Computed values

Compound; System; Method; Remark; Log10 of the net rate per site in s⁻¹, ignoring competing reactions (150 °C); Log10 of the net rate per site in s⁻¹, ignoring competing reactions (250 °C); Log10 of the net rate per site in s⁻¹, ignoring competing reactions (350 °C)
OH-terminated amorphous SiO2 (4.1 OH nm⁻²); "reaction RuCpEt(CO)2 → Ru(C5H5)Et(CO)* + CO (RuCpEt(CO)2 = dicarbonyl(cyclopentadienyl)(ethyl)ruthenium) at a full inhibitor layer of (dimethylamino)trimethylsilane (bound by SiMe3(NMe2) + H* → SiC3H9* + C2H7N; 2.8 per nm²), 10 Pa gas pressure, 1.45 nm² cell"; transition-state theory on r2SCAN+rVV10; "not checked against measurements; from a constrained structure, not a true saddle; one patch of a glass that a learned potential made; the final products' energy is unknown; the slab has a lower form; with estimated vibrations"; -50.2; -40.8; -34.4